Computed values

formula	symmetry	method	magnetic moment [μB/atom]
tetragonal CaLa4Zn5	P4/mmm, #123	DFT (r2SCAN)	0.0